DFT results

hexagonal AlNbN2 (aluminum niobium nitride) (#194)
functional: r2SCANh
theoretical band-gap energy: 1.53 eV

orthorhombic ordered CuCoTe2.5Se0.5 (#59), (021) face
functional: r2SCAN
surface energy σ: 0.37 J/m^2